Computed values

alpha-aluminium oxide, pair made of nitrogen at the oxygen position and a copper interstitial (N_O–Cu_i), charge +1, spin 1/2, about C1 symmetry, nucleus: O with 4 Al at 1.89 to 2.06 Å and 1 Cu at 2.03 Å, 2.03 Å from the atom with the most spin; HSE06; smallest-magnitude principal value of the ¹⁷O hyperfine tensor -13.0 MHz; oxygen-17 hyperfine interaction tensor eigenvalue with the middle absolute value -13.1 MHz; ¹⁷O principal hyperfine coupling constant (largest in magnitude) -35.9 MHz; core contribution to the ¹⁷O Fermi contact term 5.50 MHz
hexagonal boron nitride, pair made of aluminum at the boron position and a boron antisite on the nitrogen site (Al_B–B_N), at the measured lattice, charge +3, spin 1/2, about Cs symmetry, nucleus: B with 3 N at 1.42 to 1.51 Å, 2.55 Å from the atom with the most spin, mean of 2 alike; HSE06 (remark: in a test radical the isotropic part was over 25% off the all-electron value); A(¹¹B) principal value (smallest in magnitude) 15.6 MHz; boron-11 HFC principal value (second largest in magnitude) 16.1 MHz; boron-11 HFC principal value (largest in magnitude) 21.3 MHz; core contribution to A_iso(¹¹B) -1.30 MHz
SiO2(101) (α-cristobalite, 4.9 single silanols/nm²), band of the C-H stretch of CH3 bonded to N (the higher in wavenumber of 2 such; one mode per cell) at the reacting site after the step Hf-O-H* + Zr(NMe2)4 → Hf-O-Zr(NMe2)3* + HNMe2 (earlier: HfCl4 binds at O-H and loses Cl as HCl, then H2O replaces the grafted group's Cl with OH, releasing HCl (three times)), 1.6 nm² cell; r2SCAN+rVV10 (remark: not checked against measurements; the product may have lower forms); surface-normal component of the infrared intensity per cell 22 km/mol
TaN [P-62m], Ir on N's site, rich limits set by the pure elements or spontaneous vacancies, ignoring other compounds; RPBE on r2SCAN geometries (remark: not checked against measurements; may not be converged with the cell's size); Ir impurity formation energy in the Ta-rich limit, referenced to bulk Ir 5.15 eV; Ir impurity formation energy in the N-rich limit, referenced to bulk Ir 7.12 eV
Ni-decorated (21-31) twin boundary of hcp-Ru, 1.07 solute atoms per nm²; r2SCAN (remark: this method missed its lab check); segregation energy at the most stable site, relative to the most stable site in bulk Ru (negative = bound) -0.58 eV
hydroxylated MgO(111), with 13.1 bridging OH per nm², band of the bend of OH bonded to three Mg (the 2nd highest in wavenumber of 4 such; one mode per cell) at the reacting site after the step O-H* + Hf(NMe2)4 → O-Hf(NMe2)3* + HNMe2, 0.9 nm² cell; rev-vdW-DF2 (remark: such values missed their lab check in r2SCAN+rVV10; the product may have lower forms); harmonic wavenumber 853 cm-1
a shorted capacitor of polar (Pca21) Hf0.5Zr0.5O2 (111) between Pt(111) electrodes, 6 cation planes thick, ordered alloy, fcc Pt strained to fit the film, abrupt single-domain model, polarization counted from cubic fluorite, polarized from bottom to top, with one O vacancy just above cation plane 5 from the bottom (by its place in the cubic fluorite), on a site that is threefold in the bulk, one per 45 Å², neutral cell; RPBE on r2SCAN+rVV10 geometries (remark: not checked against measurements; an electrode reconstructed; the vacancy moved to another sort of site, and these values are for that one); uncorrected energy cost of creating a vacancy, taking O2 at 0 K as the reference state 2.70 eV
transition state of the gas-phase reaction Hf(CH3O)(MeCp)2(CH3) + HOSiH2OSiH2OH → Hf(OSiH2OSiH2OH)(CH3O)(MeCp)2 + CH4, singlet path; path: direct proton transfer from the second OH; second reactant: a molecular model of a pair of neighbouring silanols; surface modeled: silica; ωB97X-D3(BJ); magnitude of the imaginary vibrational frequency 558 cm-1; Hf–O bond length (additional bond between the reactants) 2.25 Å; Mayer bond order of the additional Hf–O bond between the two reactants 0.43; Hf–H bond length (additional bond between the reactants) 2.23 Å; Mayer bond order of the additional Hf–H bond between the two reactants 0.16; sum of Hirshfeld atomic charges Σq over the fragment from reactant 1 0.17 e